the gas-phase reaction GeMe3F → GeMe2F + Me was studied in PBE0-D3(BJ), where its Ge-L bond length in the reactant (L = leaving ligand, bound through C) equals 1.936 angstrom, its total Mayer-Wiberg bond order to the leaving ligand equals 0.90, its relaxed force constant of the breaking bond equals 269 N/m, its Bader charge of the leaving ligand in the reactant equals -0.37 e and its unrelaxed electronic dissociation energy equals 381 kJ mol⁻¹.
the gas-phase reaction GeMe3Et → GeMe2Et + Me was studied in PBE0-D3(BJ), where its Ge-L bond length in the reactant (L = leaving ligand, bound through C) equals 1.954 angstrom, its total Mayer-Wiberg bond order to the leaving ligand equals 0.91, its relaxed force constant of the breaking bond equals 254 N/m, its Bader charge of the leaving ligand in the reactant equals -0.40 e and its unrelaxed electronic dissociation energy equals 378 kJ mol⁻¹.
the gas-phase reaction Ge(nPr)Cl3 → GeCl3 + nPr was studied in PBE0-D3(BJ), where its Ge-L bond length in the reactant (L = leaving ligand, bound through C) equals 1.929 angstrom, its total Mayer-Wiberg bond order to the leaving ligand equals 0.88, its relaxed force constant of the breaking bond equals 262 N/m, its Bader charge of the leaving ligand in the reactant equals -0.21 e and its unrelaxed electronic dissociation energy equals 350 kJ mol⁻¹.
Within PBE0-D3(BJ), the gas-phase reaction GeMe3Et → GeMe3 + Et is found to have a Ge-L bond length in the reactant (L = leaving ligand, bound through C) of 1.960 angstrom, a total Mayer-Wiberg bond order to the leaving ligand of 0.89, a relaxed force constant of the breaking bond of 249 N/m, a Bader charge of the leaving ligand in the reactant of -0.39 e and an unrelaxed electronic dissociation energy of 358 kJ mol⁻¹.
Within PBE0-D3(BJ), the gas-phase reaction Ge(nPr)4 → Ge(nPr)3 + nPr is found to have a Ge-L bond length in the reactant (L = leaving ligand, bound through C) of 1.961 angstrom, a total Mayer-Wiberg bond order to the leaving ligand of 0.89, a relaxed force constant of the breaking bond of 246 N/m, a Bader charge of the leaving ligand in the reactant of -0.39 e and an unrelaxed electronic dissociation energy of 362 kJ mol⁻¹.
the gas-phase reaction GeMe3(OMe) → GeMe2(OMe) + Me was studied in PBE0-D3(BJ), where its Ge-L bond length in the reactant (L = leaving ligand, bound through C) equals 1.947 angstrom, its total Mayer-Wiberg bond order to the leaving ligand equals 0.88, its relaxed force constant of the breaking bond equals 257 N/m, its Bader charge of the leaving ligand in the reactant equals -0.39 e and its unrelaxed electronic dissociation energy equals 374 kJ mol⁻¹.